First-principles data

Within DFT (r2SCAN), a Ga atom (bonded to 4 O; 3.12 Å from the defect) at an O vacancy with one H 2.1 Å away (charge -1; as H on metal; the missing O was bonded to 3 Ga; the metals nearest to the vacant site are Ga at 1.5 Å, Ga at 1.6 Å, Ga at 2.1 Å, Ga at 3.2 Å and Zn at 3.3 Å) in amorphous gallium zinc oxide with an atomic Ga:Zn ratio of 5:1 (remark: such values missed their lab check; a learned potential made the glass; metals trap two of the electrons) is found to have a gallium-71 quadrupolar coupling C_Q of 24.3 MHz and an asymmetry parameter of the nuclear quadrupole interaction of 0.57.
A Ga atom (bonded to 4 O; 3.84 Å from the defect) at interstitial H (charge +1; as a hydroxyl; nearest metals In at 2.5 Å, Ga at 2.7 Å, In at 2.7 Å, In at 2.8 Å and Ga at 2.9 Å) in amorphous indium gallium oxide with an atomic In:Ga ratio of 1:1 was studied in LAK on r²SCAN geometries (remark: such values missed their lab check; a learned potential made the glass), where its gallium-71 quadrupolar coupling C_Q equals -16.7 MHz.
Within DFT (r2SCAN), a Ga atom (bonded to 4 O; 2.73 Å from the defect) at interstitial H (charge +1; as a hydroxyl; nearest metals Ga at 2.4 Å, In at 2.6 Å, Ga at 2.7 Å, Ga at 2.7 Å and In at 3.2 Å) in amorphous In-Ga-Zn oxide (In:Ga:Zn = 3:2:1) (remark: such values missed their lab check; a learned potential made the glass) is found to have a gallium-71 quadrupolar coupling C_Q of -26.9 MHz and an asymmetry parameter of the nuclear quadrupole interaction of 0.55.
A Ga atom (with a share of the trapped electrons; neighbours O at 1.84, 1.90 and 1.99 Å; nearest metal In at 2.82 Å; 1.6 Å from the defect) at an O vacancy with one H 2.3 Å away (charge -1; as H on metal; the missing O was bonded to 4 In; the metals nearest to the vacant site are Ga at 1.6 Å, In at 2.2 Å, In at 2.3 Å, In at 2.6 Å and In at 3.7 Å) in amorphous indium gallium oxide with an atomic In:Ga ratio of 3:1 was studied in DFT (r2SCAN) (remark: such values missed their lab check; a learned potential made the glass; it may ionize in a larger cell; metals trap two of the electrons, and in HSE06 such forms are almost never as stable as charge +1; the sign means little, as η is near 1), where its gallium-71 quadrupolar coupling C_Q equals 24.9 MHz and its asymmetry parameter of the nuclear quadrupole interaction equals 0.88.
A Ga atom (bonded to 4 O; to 5 O without the defect; 2.13 Å from the defect) at an O vacancy (charge +2; the missing O was bonded to 2 In, 1 Ga and 1 Zn; nearest metals Ga at 2.1 Å, In at 2.3 Å, Zn at 2.6 Å, In at 3.1 Å and Zn at 3.3 Å) in amorphous In-Ga-Zn oxide (In:Ga:Zn = 1:2:1) was studied in HSE06 on r²SCAN geometries (remark: such values missed their lab check; a learned potential made the glass), where its gallium-71 quadrupolar coupling C_Q equals -19.2 MHz.
Within DFT (r2SCAN), a Ga atom (bonded to 4 O; 2.99 Å from the defect) at interstitial H (charge +1; as a hydroxyl; nearest metals Zn at 2.5 Å, Zn at 2.5 Å, Zn at 2.5 Å, Zn at 2.8 Å and Zn at 2.8 Å) in amorphous gallium zinc oxide with an atomic Ga:Zn ratio of 1:2 (remark: such values missed their lab check; a learned potential made the glass) is found to have a gallium-71 quadrupolar coupling C_Q of -13.8 MHz and an asymmetry parameter of the nuclear quadrupole interaction of 0.39.
A Ga atom (bonded to 4 O; 2.07 Å from the defect) at an O vacancy holding one H (charge +1; as H on metal; the missing O was bonded to 3 Ga; nearest metals Ga at 1.9 Å, Ga at 2.1 Å, Ga at 2.4 Å, Ga at 3.4 Å and Ga at 3.6 Å) in amorphous indium gallium oxide with an atomic In:Ga ratio of 1:5 was studied in LAK on r²SCAN geometries (remark: such values missed their lab check; a learned potential made the glass; includes a lasting rearrangement of the glass), where its gallium-71 quadrupolar coupling C_Q equals 14.6 MHz.
Within LAK on r²SCAN geometries, a Ga atom (bonded to 4 O; 2.91 Å from the defect) at interstitial H (charge -1; as a hydroxyl; nearest metals Ga at 2.5 Å, Ga at 2.5 Å, Ga at 2.8 Å, Ga at 2.9 Å and Ga at 3.1 Å) in amorphous Ga2O3 (a-Ga2O3) (remark: such values missed their lab check; a learned potential made the glass; metals trap two of the electrons) is found to have a gallium-71 quadrupolar coupling C_Q of -16.6 MHz.
A Ga atom (bonded to 4 O at 1.81 to 1.89 Å) (the higher in coupling of 2 such) in a-InGaZnO (In:Ga:Zn = 1:4:1) (no defects, quench #8) was studied in LAK on r²SCAN geometries (remark: such values missed their lab check; a learned potential made the glass), where its gallium-71 quadrupolar coupling C_Q equals -16.7 MHz.
A Ga atom (bonded to 5 O; to 4 O without the defect; 3.68 Å from the defect) at an O vacancy with one H 3.6 Å away (charge -1; as H on metal; the missing O was bonded to 2 Ga and 1 Zn; the metals nearest to the vacant site are Ga at 1.5 Å, Ga at 1.6 Å, Zn at 2.1 Å, Ga at 3.2 Å and Ga at 3.2 Å) in amorphous gallium zinc oxide with an atomic Ga:Zn ratio of 2:1 was studied in DFT (r2SCAN) (remark: such values missed their lab check; a learned potential made the glass; metals trap two of the electrons; includes a lasting rearrangement of the glass), where its gallium-71 quadrupolar coupling C_Q equals 16.4 MHz and its asymmetry parameter of the nuclear quadrupole interaction equals 0.59.
Within HSE06 on r²SCAN geometries, a Ga atom (bonded to 4 O; 3.99 Å from the defect) at an O vacancy holding one H (charge -1; as H on metal; the missing O was bonded to 1 Ga and 3 Zn; nearest metals Ga at 1.7 Å, Zn at 1.8 Å, Zn at 2.3 Å, Zn at 2.6 Å and Zn at 3.1 Å) in amorphous gallium zinc oxide with an atomic Ga:Zn ratio of 1:5 (remark: such values missed their lab check; a learned potential made the glass; it may ionize in a larger cell; metals trap two of the electrons, and in HSE06 such forms are almost never as stable as charge +1) is found to have a gallium-71 quadrupolar coupling C_Q of -14.0 MHz.
Within r²SCAN with semicore states, a Ga atom (bonded to 4 O at 1.81 to 1.90 Å) (the lower in coupling of 2 such) in amorphous indium gallium oxide with an atomic In:Ga ratio of 1:2 (no defects, quench #6) (remark: such values missed their lab check; a learned potential made the glass) is found to have a gallium-71 quadrupolar coupling C_Q of -17.9 MHz.
Within HSE06 on r²SCAN geometries, a Ga atom (with a share of the trapped electrons; neighbours O at 1.82, 1.86, 1.92 and 1.94 Å; nearest metal In at 3.01 Å; 1.99 Å from the defect) at an O vacancy (charge 0; the missing O was bonded to 1 In and 2 Ga; nearest metals Ga at 1.7 Å, Ga at 2.0 Å, In at 2.4 Å, In at 2.9 Å and Ga at 3.7 Å) in amorphous indium gallium oxide with an atomic In:Ga ratio of 2:1 (remark: such values missed their lab check; a learned potential made the glass; it may ionize in a larger cell) is found to have a gallium-71 quadrupolar coupling C_Q of 14.9 MHz and an asymmetry parameter of the nuclear quadrupole interaction of 0.83.
A Ga atom (bonded to 5 O at 1.85 to 1.98 Å) in a-InGaZnO (In:Ga:Zn = 1:3:2) (no defects, quench #8) was studied in LAK on r²SCAN geometries (remark: such values missed their lab check; a learned potential made the glass), where its gallium-71 quadrupolar coupling C_Q equals 6.5 MHz.
Within HSE06 on r²SCAN geometries, a Ga atom (bonded to 4 O; 3.57 Å from the defect) (the higher in coupling of 2 such) at an O vacancy (charge 0; the missing O was bonded to 2 In and 1 Zn; nearest metals In at 1.7 Å, In at 1.9 Å, Zn at 2.0 Å, Zn at 2.9 Å and Ga at 3.6 Å) in amorphous In-Ga-Zn oxide (In:Ga:Zn = 2:1:2) (remark: such values missed their lab check; a learned potential made the glass) is found to have a gallium-71 quadrupolar coupling C_Q of 21.2 MHz.
A Ga atom (bonded to 4 O; to 5 O without the defect; 2.36 Å from the defect) at an O vacancy (charge +2; the missing O was bonded to 2 In and 2 Ga; nearest metals In at 2.2 Å, Ga at 2.3 Å, Ga at 2.4 Å, In at 2.7 Å and Ga at 3.3 Å) in amorphous InGaZnO4 (a-InGaZnO4) was studied in DFT (r2SCAN) (remark: such values missed their lab check; a learned potential made the glass), where its gallium-71 quadrupolar coupling C_Q equals 9.4 MHz and its asymmetry parameter of the nuclear quadrupole interaction equals 0.58.
A Ga atom (bonded to 4 O at 1.82 to 1.88 Å) (the 3rd highest in coupling of 3 such) in amorphous gallium zinc oxide with an atomic Ga:Zn ratio of 1:1 (no defects, quench #4) was studied in LAK on r²SCAN geometries (remark: such values missed their lab check; a learned potential made the glass; the sign means little, as η is near 1), where its gallium-71 quadrupolar coupling C_Q equals 9.6 MHz.
Within LAK on r²SCAN geometries, a Ga atom (bonded to 5 O at 1.89 to 2.02 Å) in a-InGaZnO (In:Ga:Zn = 2:3:1) (no defects, quench #3) (remark: such values missed their lab check; a learned potential made the glass) is found to have a gallium-71 quadrupolar coupling C_Q of 15.1 MHz.
Within DFT (r2SCAN), a Ga atom (bonded to 4 O; 3.37 Å from the defect) at an O vacancy holding one H (charge +1; as H on metal; the missing O was bonded to 3 In and 1 Zn; nearest metals In at 2.0 Å, Zn at 2.0 Å, In at 2.3 Å, In at 2.4 Å and Ga at 3.2 Å) in a-InGaZnO (In:Ga:Zn = 2:1:1) (remark: such values missed their lab check; a learned potential made the glass) is found to have a gallium-71 quadrupolar coupling C_Q of 17.8 MHz and an asymmetry parameter of the nuclear quadrupole interaction of 0.20.
A Ga atom (neighbours O at 1.82, 1.85 and 1.90 Å; H at 1.64 Å; nearest metal Ga at 3.03 Å; 1.64 Å from the defect) at an O vacancy holding one H (charge -1; as H on metal; the missing O was bonded to 1 Ga and 2 Zn; nearest metals Ga at 1.8 Å, Zn at 1.9 Å, Zn at 2.5 Å, Ga at 2.9 Å and Zn at 3.4 Å) in a-InGaZnO (In:Ga:Zn = 1:3:6) was studied in DFT (r2SCAN) (remark: such values missed their lab check; a learned potential made the glass; it may ionize in a larger cell; metals trap two of the electrons, and in HSE06 such forms are almost never as stable as charge +1), where its gallium-71 quadrupolar coupling C_Q equals 15.7 MHz and its asymmetry parameter of the nuclear quadrupole interaction equals 0.58.
Within HSE06 on r²SCAN geometries, a Ga atom (bonded to 4 O; 2.77 Å from the defect) at interstitial H (charge -1; as a hydroxyl; nearest metals Zn at 2.6 Å, In at 2.7 Å, Ga at 2.8 Å, In at 2.9 Å and In at 2.9 Å) in amorphous In-Ga-Zn oxide (In:Ga:Zn = 5:1:6) (remark: such values missed their lab check; a learned potential made the glass; it may ionize in a larger cell; metals trap two of the electrons, and in HSE06 such forms are almost never as stable as charge +1) is found to have a gallium-71 quadrupolar coupling C_Q of 14.3 MHz.